First-principles data

Te₂Se₇ in P1, neutral Se vacancy (site 5 of 7), 36-atom cell, Te-rich growth conditions by PBEsol → formation energy 1.0 eV